Calculated properties

We ran PBE0@PBE on WS2 [P63/mmc] (-1% biaxial strain in the (0001) plane) and found that its calculated band gap is 2.02 eV. As measured, unstrained WS2 (2H, P63/mmc) has a band gap of 1.35 eV (bulk).
When YVSe4 [P3m1] is calculated with LDA (remark: doubtful), the calculated band gap is 0.00 eV.
When ScSi2NbO8 [I-4m2] is calculated with HSE06, the calculated band gap is 4.41 eV.
We ran r2SCAN on Ru5GeSi4 [R-3m] (+1.2% shear deformation between [1-100] and [11-20]) and found that its calculated band gap is 0.00 eV.
When In2B4N3Sb3 [P3m1] is calculated with rVV10, the calculated band gap is 0.00 eV.
When RbLiS2 [P3m1] is calculated with PBE, the calculated band gap is 1.21 eV.
We ran revTPSS on NbWAl10 [P312] (+0.75% biaxial strain in the (0001) plane) and found that its calculated band gap is 0.00 eV.
We ran PBEsol on 2H-SnS2 [P-3m1] (+1.8% shear strain between [1-100] and [0001]) and found that its calculated band gap is 1.11 eV. Experimentally, SnS2 (P-3m1) has a band gap of 2.2 eV (n-type).
When SnGe3 [P3m1] (+2.4% axial strain in the [0001] direction) is calculated with HSEsol (remark: doubtful: the step to a band edge, which was taken from another method's bands, may not hold here), the calculated band gap is 0.00 eV.
When a free-standing 2D crystal of Bi5SbSeTe8 (uniaxial strain εxx = +0.75%, x ∥ shortest lattice vector) is calculated with PBE0@PBE, the calculated band gap is 1.73 eV.
We ran r²SCANh on Sr2BN2Br [R-3m] (-3% biaxial strain in the (0001) plane, other dimensions held) and found that its calculated band gap is 3.86 eV.
We ran PW91 on MnTe [P63/mmc] (P = 3 GPa) and found that its calculated band gap is 0.00 eV. In experiments on MnTe (NiAs type, P63/mmc) at ambient pressure, the band gap is 1.27 eV.